Computed values

With HSE06, we obtain for hexagonal lithium cadmium borate a calculated least direct gap of 4.19 eV.

With r2SCANh, we obtain for VTa7Mg16N24 in Pm, monoclinic (no spin) a volume of 13.0 Å³/atom.